Simulation summary

DFT-PBEsol run on tetragonal strontium tin oxide Sr2SnO4 (P4_2/ncm, #138), Mg at the Sr position (MgSr), substituted fraction x = 1/8 finished: lattice parameter along the a axis = 5.740 Å, lattice parameter c = 12.28 Å, ⟨d_NN⟩ (dopant site, 7-fold coordination) = 2.506 Å, ΔV/V (per-atom volumes) = -2.320 %
HSE12+SOC run on SrHOI (Pnma), (010) surface, 10.5 Å film finished: ionization potential (IP) = 5.85 eV